Simulation summary

- HfCrN in P4/nmm, No. 129, +2% axial strain in the [001] direction: DFT (PBEsol) volume 11.8 Å³/atom